Crystal & Space group & System & Theory & Result \\
\hline
zinc-blende BN & - & point defect $\mathrm{Ag_{i}}$ & hybrid DFT (HSE06) & distance from the Ag atom to its nearest neighbour, N (charge +2) 1.83 Å \\
Si$_{2}$CN$_{4}$ & No. 41 & point defect $\mathrm{Ag_{C}}$ & hybrid DFT (HSE06) & distance from the Ag atom to its nearest neighbour, N (charge +1) 2.03 Å; displacement of the Ag atom from the lattice site (charge +1) 1.37 Å; distance from the Ag atom to its nearest neighbour, N (charge 0) 1.99 Å; displacement of the Ag atom from the lattice site (charge 0) 1.21 Å; distance from the Ag atom to its nearest neighbour, N (charge -1) 1.87 Å; displacement of the Ag atom from the lattice site (charge -1) 0.73 Å \\
YAl3N4 & Cm & Ag on Y's site, an ordered alloy & hybrid DFT (HSE06) & distance from the Ag atom to its nearest neighbour, N (charge +2) 2.05 Å; displacement of the Ag atom from the lattice site (charge +2) 0.71 Å; distance from the Ag atom to its nearest neighbour, N (charge 0) 2.10 Å; displacement of the Ag atom from the lattice site (charge 0) 0.11 Å; distance from the Ag atom to its nearest neighbour, N (charge -1) 2.12 Å; displacement of the Ag atom from the lattice site (charge -1) 0.12 Å \\